DFT results

formula & symmetry & method & optical dielectric constant (real part, 633 nm) & ε″(633 nm) \\
\hline
YRh4O8 & R-3m & DFT-r2SCAN & 7.3 & 0.36 \\
Ag4BiMg & F-43m & DFT-r2SCAN & -8.8 & 27 \\
LaMgPt & Pnma & DFT-r2SCAN & -4.0 & 16 \\
Mg6Rh5Zn & Immm & DFT-r2SCAN & -10 & 19 \\
MoNbRuV & F-43m & DFT-r2SCAN & -1.9 & 34 \\
AlGa2Pt & Cmcm & DFT-r2SCAN & 3.8 & 29 \\
Na2Sr2Tl & I4/mmm & DFT-r2SCAN & -7.8 & 5.0 \\
AgBaPtSr & F-43m & DFT-r2SCAN & 4.3 & 18 \\
LaPdPtIn & P-3m1 & DFT-r2SCAN & -3.4 & 9.3 \\
MgPrPt & P-62m & DFT-r2SCAN & -4.6 & 20 \\
ω-Fe & P6/mmm & DFT-r2SCAN & -0.64 & 22 \\
AgNiPd & P4/nmm & DFT-r2SCAN & -10 & 16 \\
AlHf2Rh3 & P-3m1 & DFT-r2SCAN & 2.0 & 14 \\
Ni5PSb & P4/mmm & DFT-r2SCAN & -4.2 & 16 \\
N4Sc5 & R-3m & DFT-r2SCAN & -0.72 & 3.5 \\
Se4SrZr2 & Cmcm & r²SCAN+rVV10 & 7.1 & 6.5 \\
nickel antimony sulfide & P213 & DFT-r2SCAN & 6.2 & 16 \\
GdMn2O5Ra & P4/mmm & r²SCAN+U & 3.5 & 0.25 \\
Au12Ba & I4/mmm & DFT-r2SCAN & -10 & 11 \\
Ga5Pd2Sc5 & Immm & DFT-r2SCAN & 1.1 & 21 \\
Au3FeSc4 & P4/mmm & DFT-r2SCAN & -3.8 & 7.7 \\
Ba3Ga4In & C2/m & DFT-r2SCAN & -2.8 & 13 \\
AgIn7 & Fm-3m & DFT-r2SCAN & -42 & 15 \\
Au5Sr & P6/mmm & DFT-r2SCAN & -3.3 & 11 \\
Hf3Ru4Ge & Pmmm & DFT-r2SCAN & 12 & 20 \\
AsC2Hf4Te & P-6m2 & DFT-r2SCAN & 0.50 & 17 \\
Cu5LaPd7 & Imm2 & DFT-r2SCAN & -3.0 & 20 \\
Co3Cu2Ga8 & Cmmm & DFT-r2SCAN & 2.0 & 16 \\
Ge2Ni2Th & I4/mmm & DFT-r2SCAN & 3.3 & 16 \\
YPtGe & Pnma & DFT-r2SCAN & 3.1 & 14 \\
AuCa2Si & P21/m & DFT-r2SCAN & -3.7 & 15 \\
NTi3Tl & Pm-3m & DFT-r2SCAN & 11 & 16 \\